| Crystal | Case | Theory | Remark | Result |
|---|---|---|---|---|
| HfSiO4 on Si(001) | Si atom (bonded to 4 Si at 2.35 to 2.36 Å; 8.6 Å into the Si from the interface) in a stack | r2SCAN ΔSCF on HSE06 geometries | atoms' shifts narrowly missed their lab check; one small model of the interface; the frozen core made Si's shifts 12% too large in test molecules | E_B − ⟨E_B⟩ for Si 2p (average taken inside the Si layer) -0.01 eV |
| otherwise clean Si(001)-2×1, calculated in a cell of four dimers | reaction H* + H* → H2(g) (recombinative desorption) at neighbouring atoms of two dimers in one row (Si-H and Si-H), surface cell area 1.18 nm² | r2SCAN+rVV10 | a bare dimer is flat rather than buckled in some state; an unconfirmed saddle | transition-state interatomic distance of the H–H bond made in the reaction 0.82 Å; TS bond length of the shorter of the two Si–H bonds that are cleaved 2.19 Å; R(Si-H) in the transition-state geometry, longer of the two bonds broken 2.20 Å; lower limit of the transition-state imaginary frequency 197 cm⁻¹ |
| amorphous InGaZnO4 (a-InGaZnO4) | O atom (bonded to 1 In and 2 Ga; 2.50 Å from the defect) at an O vacancy (charge 0; the missing O was bonded to 1 In and 2 Ga; nearest metals Ga at 1.9 Å, In at 2.2 Å, Ga at 3.0 Å, In at 3.0 Å and Zn at 3.5 Å) | HSE06 on r2SCAN geometries | such values missed their lab check; a learned potential made the glass; includes a lasting rearrangement of the glass | ¹⁷O quadrupole coupling constant (C_Q) 5.13 MHz |
| pristine Mo(110) | reaction [C4H9S]* + MoO2(acac)2 → acac* + [C4H9S]MoO2(acac) (MoO2(acac)2 = bis(acetylacetonato)dioxomolybdenum) at a full inhibitor layer of butanethiol (bound by BuSH → C4H9S* + ½ H2; 5.9 per nm²), A = 1.54 nm², P = 10 Pa | transition-state theory on optB88-vdW//r2SCAN+rVV10 | not checked against measurements; a structure isn't fully relaxed; from a constrained structure, not a true saddle; its electronic state is in doubt; with estimated vibrations | log10(k/s⁻¹) from the adsorbed state at 250 °C -58.4 |
| hydroxylated monoclinic HfO2(-111), with 2.3 terminal OH and 2.3 bridging OH per nm² | reaction O-H* + HfCp(NMe2)3 → O-Hf(C5H5)(NMe2)2* + HNMe2 (first ligand exchange), 1.31 nm² cell | ωB97M-V//r2SCAN+rVV10 | r2SCAN+rVV10 missed its lab check on barriers; a barrierless path may exist; a higher saddle may lie on the way; a lower path may exist | activation barrier from the adsorbed state 0.07 eV; TS energy vs. separated reactants -1.44 eV |
| the aqueous cleavage of the Si-Si bond of SiH2(OH)-SiH2PH2 (a cluster model of phosphorus-doped silicon) by HF2⁻ | 3 further explicit waters, etchant at 1 mol/L, associative path | DLPNO-CCSD(T)/CBS//B3LYP-D4 plus ωB97M-V/SMD solvation | this method missed its lab check | ΔG(separated reactants → reactant complex) at 25 °C 22.1 kJ mol⁻¹; Gibbs free energy of the first transition state (Si-F bond formation and 2 H transfers) relative to the separated reactants at 25 °C 70.5 kJ mol⁻¹; ΔG for forming the first intermediate, an adduct, from the separate reactants at 25 °C 40.7 kJ mol⁻¹; free energy of the second transition state (Si–Si bond breaking with hydrogen transfer) with respect to the isolated reactants at 25 °C 76.0 kJ mol⁻¹; Gibbs free energy of the second intermediate (bond cleaved, new group on the central atom) relative to the separated reactants at 25 °C 55.2 kJ mol⁻¹; Gibbs free energy of the product complex relative to the separated reactants at 25 °C -102.6 kJ mol⁻¹ |
| process e⁻ + ZrCl3(O2CH) → ZrCl3 + O2CH⁻ (dissociative attachment, gas phase) | - | PBE0-D3(BJ)//ωB97X-D3(BJ) | not checked against measurements | thermodynamic energy threshold E_thr at 0 K 1.73 eV |
| one Mo atom on free-standing monolayer 1H-MoTe2 with one Mo vacancy | - | r2SCAN+rVV10 | not checked against measurements; leaving the opening costs more | out-of-plane migration barrier through the layer, starting at the deepest site 6.99 eV |
| amorphous SiO2 surface with an OH density of 4.1 nm⁻² | reaction toluidine → C7H8N* + H* (by N-H scission, opening one of the surface's Si-O bonds; toluidine = p-toluidine), A = 1.45 nm², P = 10 Pa | transition-state theory on rev-vdW-DF2//r2SCAN+rVV10 | this method missed its lab check on sticking probabilities; one patch of a glass that a learned potential made; the slab has a lower form; with estimated vibrations | log10(k/s⁻¹) from the adsorbed state at 250 °C -0.5 |
| gas-phase dissociative ionization e⁻ + TiCl3(OEt) → TiCl3 + OEt⁺ (rearranged) + 2 e⁻ | - | B2GP-PLYP-D3(BJ)//ωB97X-D3(BJ) | not checked against measurements | thermodynamic energy threshold E_thr at 0 K 10.61 eV |
| [Mn(C6H4O2)(H2O)4]⁰(aq) | octahedral, sextet, ligand bound by 2 phenolic O; ligand, in any protonation state: catecholate | ωB97M-V/SMD//B3LYP-D4 with no outer waters | - | highest occupied molecular orbital (HOMO) energy -6.934 eV; energy of the lowest unoccupied molecular orbital (which may be diffuse) 0.519 eV; solvation free energy (continuum model) -243.9 kJ mol⁻¹; dipole moment μ 19.05 D |
| bare RuO2(110) | reaction H2 → H* + H*, 1.18 nm² cell, gas at 10 Pa | transition-state theory on rev-vdW-DF2//r2SCAN+rVV10 | r2SCAN+rVV10 missed its lab check on barriers; its electronic state is in doubt; r2SCAN+rVV10's magnetism here may be an artefact; the product can fall back, so it assumes a further step that takes 1 s | lg(r_net / s⁻¹) per site, competing pathways excluded, T = 150 °C -0.9; lg(r_net / s⁻¹) per site, competing pathways excluded, T = 250 °C -2.7; lg(r_net / s⁻¹) per site, competing pathways excluded, T = 350 °C -4.0; lg(r_net / s⁻¹) per site, competing pathways excluded, T = 450 °C -4.9 |
| Si–N scission of a water-solvated silicon nitride cluster (Si(OH)F2-NHSiH3) by HF in combination with the H3O⁺ cation | reactants plus 3 explicit H2O, preformed etchant complex conc. 1 M, associative mechanism | PBE0-D3(BJ)/SMD//B3LYP-D4 | this method missed its lab check; the change with temperature is unreliable; ωB97M-V's Si-N barriers are far below those from measured etch rates | decadic logarithm of the Eyring–Polanyi rate per bond in s⁻¹ at 80 °C with the pre-formed etchant complex at 1 mol dm⁻³ 3.5 |
| β-Si3N4(0001) slab capped with 6.0 OH/nm² and 6.0 NH/nm² | etch step (*N)SiF3 + HF(g) + H2O(g) → *NH + H2O(g) + SiF4(g) (HF breaking the last Si-N back bond, with H2O as the proton's relay; once the site has reacted with 2 HF), 1.50 nm² supercell | RPBE//r2SCAN+rVV10 | r2SCAN+rVV10 missed its lab check on barriers; the surface is metastable, as it has a lower form | energy barrier from the adsorbed reactants to the transition state 1.49 eV; E_TS (relative to separated reactants) 0.97 eV; transition-state energy relative to the adsorbed products 2.23 eV |
| t-Hf0.5Zr0.5O2 (110) slab in vacuum (P42/nmc, 6 cation layers) | -1.5% equibiaxial strain, adsorbate-free, plane-by-plane Hf/Zr alternation, hkl relative to a 3.6 × 3.6 × 5.2 Å cell | HSE06 on r2SCAN+rVV10 geometries | not checked against measurements; it may have no barrier to the lower form; only metastable; the k-mesh can miss a band edge | depth of the bulk conduction band minimum below the mean vacuum level of the two faces 3.13 eV |
| hydroxylated α-Al2O3(0001), with 15.3 bridging OH per nm² | band of the antisymmetric Hf-Cl stretch of Cl bonded to Hf (one mode per cell) at the reacting site before the step O-H* + O-HfCl3* → (O)2HfCl2* + HCl (earlier: HfCl4 binds at O-H and loses Cl as HCl), 1.4 nm² cell | rev-vdW-DF2 | - | average length of the bonds undergoing the stretching vibration 2.417 Å |
| Nb-doped β-Ga2O3 (C2/m, 8.33% of Ga sites substituted, 3.2×10²¹ cm⁻³) | r2SCAN cell dimensions of the dopant-free crystal, periodic neutral dopants on 6-coordinate sites with O ligands, local point group m, spin-orbit effects excluded | TASK on r2SCAN geometries | not checked against measurements; dopant states pin the Fermi level, so the carrier count is an estimate | magnetic moment per dopant atom 1.96 Bohr magnetons; spin magnetic moment at the Nb site 1.56 Bohr magnetons; magnetic moment on the ligands of Nb -0.07 Bohr magnetons |
| amorphous oxide of Ga and Zn in the atomic ratio 1:1 | Zn atom (bonded to 4 O; 3.69 Å from the defect) at an O vacancy holding one H (charge +1; as H on metal; the missing O was bonded to 3 Ga; nearest metals Ga at 1.7 Å, Ga at 2.0 Å, Ga at 2.7 Å, Zn at 3.2 Å and Zn at 3.2 Å) | LAK on r2SCAN geometries | such values missed their lab check; a learned potential made the glass | C_Q(⁶⁷Zn) 15.7 MHz |
| oxidation of the Si-Si bond in the silicon cluster model SiH(SiH3)2-SiH3 by aqueous H2O2/HF | 3 additional explicit water molecules, 1 M preassociated etchant, stepwise oxidation | PBE0-D3(BJ)/SMD//B3LYP-D4 | this method missed its lab check | ΔG(separated reactants → reactant complex) at 25 °C 29.8 kJ mol⁻¹; Gibbs free energy of the first transition state (Si-O bond formation and 4 H transfers) relative to the separated reactants at 25 °C 102.4 kJ mol⁻¹; free energy of the intermediate before bond cleavage with respect to the isolated reactants at 25 °C 97.5 kJ mol⁻¹; ΔG‡ of TS2 measured from the separated reactants at 25 °C (Si–O formation with Si–Si and O–O scission and 2 H transfers) 112.4 kJ mol⁻¹; Gibbs free energy of the product complex relative to the separated reactants at 25 °C -433.2 kJ mol⁻¹ |
| clean cobalt (0001) surface | ordered monolayer of the alkyne C14H26 (R-C≡CH → RCC* + ½ H2, R = dodecyl) | BEEF-vdW on rev-vdW-DF2 geometries | this kind of calculation missed its lab check | SAM packing density with the lowest energy per adsorbate (3.81 vs 4.76 vs 5.44) 4.76 molecules/nm² |
| amorphous multicomponent oxide with In, Ga and Zn cations in a mole ratio of 1:3:6 | Zn atom (neighbours O at 1.98, 2.00 and 2.05 Å; H at 1.62 Å; nearest metal Zn at 3.00 Å; 1.62 Å from the defect) at an O vacancy holding one H (charge -1; as H on metal; the missing O was bonded to 1 Ga and 2 Zn; nearest metals Ga at 1.5 Å, Zn at 1.7 Å, Zn at 1.8 Å, Zn at 2.7 Å and Ga at 3.3 Å) | r2SCAN ΔSCF | not checked against measurements; a learned potential made the glass; metals trap two of the electrons, and in HSE06 such forms are almost never as stable as charge +1; without the cell's charged background, about 0.2 eV higher per unit of positive charge | Zn 2p binding energy relative to the average for zinc in the defect-free film -0.04 eV |
| Sc20Al80 (amorphous) | formed by rapid cooling of the melt | r2SCAN on PBEsol geometries | a learned potential made the glass | approximate Sc share of the PDOS at E_F 65 %; approximate Al share of the PDOS at E_F 35 % |
| elementary step Ru(acac)2* + H* → Ru(acac)* + acacH* over Ru(10-11) | Hacac: acetylacetone (enol), acac: acetylacetonate | rev-vdW-DF2 | this method puts whole depositions too far uphill; close to its periodic image, so may depend on the cell's size | surface reaction energy ΔE, each adsorbate in its own cell 0.21 eV |
| Si27C18O45H54 model of porous organosilicate glass (SiCOH) with two methyls for every three silicon atoms | one CH4 molecule, diffusion bottleneck in a single cell, its center 2.66 Å from the closest atom of the guest-free glass, closest contact d(H···H) = 2.25 Å | PBE0-D3(BJ) on r2SCAN+rVV10 geometries | not checked against measurements; the glass is a bond-switching model; one of the path's saddles is unconfirmed, so the barrier may be too low | overall permeation barrier along the optimal minimum-energy path (MEP) through the glass, referenced to the isolated gas species -0.18 eV; diffusion barrier (highest point on the lowest-barrier path through the glass, relative to the lowest-energy site) 0.11 eV |